DFT results

Cd2Zn4S3Se3 (space group Pmm2), neutral Se vacancy defect (site 2 of 3), relative to the pure elements, supercell of 24 atoms by MACE-MPA-0+D3(BJ) (machine-learned potential) → defect formation energy 3.48 eV
Zr3AlN (space group Cmcm), W replacing Zr (15-fold site), 1 of 18 replaced by r2SCAN+SOC → density of states within about 0.4 eV of the Fermi level 0.504 states/eV per atom
Ti2TaNbC4 (space group P4mm), (110) face, 11.0 Å slab by HSE06 → computed band gap 0.00 eV
Zr3SnO8 (space group P-43m) by TM → computed band gap 4.08 eV
Mg3ZnO4 (space group Imm2), neutral Mg-on-Zn antisite defect, relative to the pure elements, supercell of 32 atoms by rSCAN (remark: doubtful: it includes the strain energy of another functional's geometry) → defect formation energy -2.75 eV
CoPd4Al5 (space group P4/mmm) by BLYP → computed band gap 0.00 eV
Ru3CuAl6 (space group Amm2), neutral Al-on-Ru antisite defect (next to 9 Al, 4 Cu and 1 Ru), 30-atom supercell by r2SCAN → mean outward shift of the defect site's first shell of neighbours 0.045 Å, largest shift of a host atom 0.253 Å
Rb2TaF2Br4 (space group C2/m), (110) surface, 17.8 Å film by HSE06 → work function 3.81 eV